| formula | symmetry | functional | result |
|---|---|---|---|
| EuGe2-type calcium disilicide | No. 164 | DFT-r2SCAN | (ρλ)_max (worst transport axis) 60.2 ×10⁻¹⁶ Ω m² |
| orthorhombic N1 Sb1 Ti2 V1 | No. 63 | DFT-r2SCAN | Fermi-level density of states g(E_F) in the presence of SOC 0.55 per eV per atom |